DFT results

When Pt4AgTiCu4 in Pmmm, #47 is calculated with BLYP (remark: doubtful: it includes the strain energy of another functional's geometry), the excess enthalpy over a mechanical mixture of Pmmm Pt4AgCu5 and Pmmm Pt4AgTi5 is -114.0 meV/atom.